Calculated properties

crystal	space group	method	ρλ product along the least favorable axis [×10⁻¹⁶ Ω m²]
La2Pt3ZnAl4	No. 115	DFT-r2SCAN	32.3